With HSE, we obtain for the (100) surface of CdHg2SSe2 (space group Cmc21) (12.8 Å film) a calculated E_gap of 1.5 eV. Calculations on the (100) surface of B5As3Sb2 (space group C2) (3.9 Å film) with r²SCAN yield a calculated E_gap of 0.0 eV. Calculations on monoclinic RuRhTe4 (space group P2_1/c, monoclinic) with HISS yield a calculated E_gap of 0.0 eV. With HSE, we obtain for Rh6SnPb (space group Cmmm) a calculated E_gap of 0.0 eV.